Computed values

crystal & space group & theory & result \\
\hline
NiPd3O4 & Cmmm & r²SCAN+U & magnetic moment per atom 0.0 Bohr magnetons per atom \\
TeI2 & Pnnm & r²SCAN & shear modulus 6 GPa; Young's modulus E 15 GPa \\